Computed values

Pca2₁ Hf0.75Zr0.25O2 with 12.5% Sc on cation sites, compensated by vacancies on 3.12% of O sites, at zero stress, single quasirandom Hf21Zr7Sc4O62 supercell without domain walls, tensor axes: 1 long axis, 3 along P (P = 0 in fluorite) by r²SCAN (remark: not checked against measurements; functionals disagree widely) => piezoelectric stress constant e33 -0.59 C/m2
amorphous Ga-Zn oxide (Ga:Zn = 5:1), Zn atom (bonded to 3 O; 3.92 Å from the defect) at an O vacancy holding one H (charge +1; as H on metal; the missing O was bonded to 3 Ga; nearest metals Ga at 1.7 Å, Ga at 1.8 Å, Ga at 2.6 Å, Ga at 3.3 Å and Ga at 3.4 Å) by r²SCAN (remark: not checked against measurements; a learned potential made the glass; includes a lasting rearrangement of the glass; without the cell's charged background, about 0.2 eV higher per unit of positive charge; with the core hole its sign may differ) => initial-state chemical shift of the Zn 1s binding energy from its mean in the defect-free film 0.25 eV, initial-state Zn 1s core-level shift (CLS) from the same atom's binding energy in the pristine structure 0.05 eV
m-hafnium oxide, Hf-site Lu paired with Hf-site W, charge -1, spin 1, about C1 symmetry, nucleus: Lu with 7 O at 2.15 to 2.35 Å, part of the defect, 3.3 Å from the atom with the most spin by PBEsol on HSE06 geometries => spin-up minus spin-down electron count in the atom's Voronoi cell 0.003 electrons
clean W(110), band of the bend of CH bonded to two C and three W (mixed with the C-C stretch of CH bonded to two C and two W; bend of CH bonded to two C and W; the 2nd highest in wavenumber of 3 such; one mode per cell) at the reacting site after the step RuCp2 → Ru(C5H5)* + C5H5*, supercell cross-section 1.1 nm² by rev-vdW-DF2 (remark: such values missed their lab check in r2SCAN+rVV10; the product may have lower forms) => ω_harm 889 cm⁻¹
amorphous InGaZnO_x (In/Ga/Zn molar ratio 3/1/1), In atom (with a share of the trapped electrons; neighbours O at 2.17, 2.28, 2.36, 2.36 and 2.37 Å; nearest metal In at 2.85 Å; 2.47 Å from the defect) at interstitial H (charge -1; as a hydroxyl; nearest metals Zn at 2.3 Å, In at 2.5 Å, Zn at 2.5 Å, In at 2.7 Å and In at 3.0 Å) by HSE06 on r²SCAN geometries (remark: such values missed their lab check, which had only other elements; a learned potential made the glass; metals trap two of the electrons, and in HSE06 such forms are almost never as stable as charge +1) => ¹¹⁵In NQCC (C_Q) -202 MHz, EFG tensor asymmetry 0.61
a rearranged form of bare β-Si3N4(0001), after adsorbing 9.3 HF per nm², 1.50 nm² cell by r²SCAN+rVV10 (remark: a rebuilt layer, which a real surface needn't reach) => mean Bader charge before the modification, lifted surface N bonded to 3 H of the added atoms -2.36 e, mean Bader charge of lifted surface N bonded to 3 H from the added atoms, after modification -1.18 e, ⟨d(N–Si)⟩ before modification (unbroken back bonds, lifted surface N bound to 3 added H) 1.698 angstrom, average post-modification N–Si bond distance over the unbroken backbonds of lifted surface N coordinated to 3 added H 2.046 angstrom
aqueous conversion of [CrO2(C2O4)(H2O)] (distorted trigonal bipyramidal, singlet, ligand bound by 2 carboxyl O) to [CrO2(C2HO4)(OH)] (tetrahedral, singlet, ligand bound by 1 carboxyl O, protonated at carboxyl O), balanced by liquid water; ligand, in any protonation state: oxalate by r²SCAN-D4/SMD//B3LYP-D4 with no outer waters (remark: not checked against measurements) => change in standard Gibbs free energy at 25 °C 4.2 kJ/mol
ruthenium (No. 225), under uniaxial tension along [221], all other stress components relaxed by r²SCAN => volume change at 1% tensile strain 0.6 %, volume change at 2.5% tensile strain 1.4 %
α-quartz germanium dioxide (No. 152), Ge vacancy defect, spin magnetic moments of 1 and 0 μB in charge states -1 and -2, respectively, metastable in charge state -1 by HSE (remark: one charge is never the lowest (negative U); one vibration describes it poorly; such values missed their lab check) => effective phonon energy ħΩ in charge state -1, along the -1/-2 configuration coordinate 22 meV, S_HR in charge state -2, from the geometry of charge state -1 35, effective phonon energy ħΩ in charge state -2, along the -1/-2 configuration coordinate 47 meV
second transition state in the aqueous cleavage of the Ga-O bond of Ga(OH)2(H2O)-OIn(OH)2(H2O) (a cluster model of an oxide of In, Ga, Zn or Sn, such as IGZO or ITO) by HF2⁻, 3 further explicit waters, etchant at 1 mol/L, a path on which the metal first binds the new group; at this point: Ga-F forms by B3LYP-D4/C-PCM => modulus of the imaginary frequency ω_i 65 cm⁻¹
Ga-Zn-O in the amorphous phase (Ga:Zn at. ratio 1:2), O atom (bonded to 1 Ga and 3 Zn; 3.63 Å from the defect) at an O vacancy (charge +2; the missing O was bonded to 1 Ga and 3 Zn; nearest metals Ga at 2.1 Å, Zn at 2.4 Å, Zn at 2.4 Å, Zn at 2.6 Å and Zn at 3.3 Å) by r²SCAN (remark: not checked against measurements; a learned potential made the glass; includes a lasting rearrangement of the glass; without the cell's charged background, about 0.2 eV higher per unit of positive charge; with the core hole its sign may differ) => initial-state chemical shift of the O 1s binding energy from its mean in the defect-free film 0.21 eV, initial-state O 1s core-level shift (CLS) from the same atom's binding energy in the pristine structure 0.11 eV
interstitial O at the coincidence interface of tetragonal MoSi2(110) with N-terminated WC-type TaN(0001), one solute atom per 0.71 nm², matched at 4:9 surface cells, rotated by 0.1°, TaN strained by 2.8% and 2.5% by GGA-PBEsol (remark: the same calculation in r2SCAN missed its lab check; an idealized interface, with no sites tried inside the TaN; the fracture surfaces are metastable) => free-surface minus interface segregation energy per solute atom (Rice-Wang, negative = embrittling), with the solute on the MoSi2 fracture surface -0.80 eV